Q: What does r2SCAN+rVV10 give for Ba6N3HBr2 in P-3m1?
A: The minimum barium–nitrogen bond distance d_min is 2.77 Å, the minimum barium–hydrogen bond distance d_min is 3.01 Å and the minimum barium–bromine bond distance d_min is 3.42 Å.